Computed values

a single Mo adatom on Au(100)
functional: DFT-PBEsol
remark: the same calculation in r2SCAN+rVV10 missed its lab check on barriers; the adatom is metastable, as it's lower once it enters or rearranges the surface; functionals disagree on its spin
lowest hopping diffusion barrier: 1.024 eV
E<sub>a</sub> for exchange with a surface atom: 0.126 eV

single Mo atom adsorbed on clean TiN(111) with Ti as the outermost layer
functional: rev-vdW-DF2
remark: the same calculation in r2SCAN+rVV10 missed its lab check on barriers; the search for paths was incomplete; a saddle lies slightly off the traced path; the program warned about an electronic state
lowest hopping diffusion barrier: 0.208 eV

Au adatom on Cu(100)
functional: r²SCAN+rVV10
remark: this method missed its lab check on barriers
lowest hopping diffusion barrier: 0.602 eV
E<sub>a</sub> for exchange with a surface atom: 0.951 eV

single Cu adatom on the Ru(0001) surface alloy with 25 at.% Pd in the outermost layer
functional: r²SCAN+rVV10
remark: not checked against measurements; the added element's arrangement is assumed
lowest hopping diffusion barrier: 0.314 eV

Pt adatom on Ir(111)
functional: r²SCAN+rVV10
remark: this method missed its lab check on barriers
lowest hopping diffusion barrier: 0.287 eV

single Pd adatom on 1L-MoS<sub>2</sub>
functional: r²SCAN+rVV10
remark: this method missed its lab check on barriers
lowest hopping diffusion barrier: 0.421 eV

single Cu adatom on the W(110) surface alloy with 25 at.% Pt in the outermost layer
functional: DFT-PBEsol
remark: not checked against measurements; the added element's arrangement is assumed
lowest hopping diffusion barrier: 0.423 eV
E<sub>a</sub> for exchange with a surface atom: 0.674 eV

lone molybdenum adatom on a pseudomorphic Co monolayer film on Rh(111)
functional: r²SCAN+rVV10
remark: not checked against measurements; a lower route may have been missed; the adatom is metastable, as it's lower once it enters or rearranges the surface; it's partly embedded in the top layer; the added element's arrangement is assumed
lowest hopping diffusion barrier: 0.768 eV
E<sub>a</sub> for exchange with a surface atom: 0.488 eV

adsorbed Zn monomer on clean ZrO<sub>2</sub>(-111) (monoclinic phase)
functional: DFT-PBEsol
remark: the same calculation in r2SCAN+rVV10 missed its lab check on barriers
lowest hopping diffusion barrier: 0.212 eV
adatom migration barrier for hopping in the second most favorable direction: 0.246 eV

a single Si adatom on Co(0001)
functional: r²SCAN+rVV10
remark: this method missed its lab check on barriers
lowest hopping diffusion barrier: 0.100 eV

a single Cu adatom on monolayer MoSe2
functional: r²SCAN+rVV10
remark: this method missed its lab check on barriers
lowest hopping diffusion barrier: 0.329 eV

a single F adatom on bare GaN(10-10)
functional: DFT-PBEsol
remark: the same calculation in r2SCAN+rVV10 missed its lab check on barriers
lowest hopping diffusion barrier: 0.392 eV
adatom migration barrier for hopping in the second most favorable direction: 2.175 eV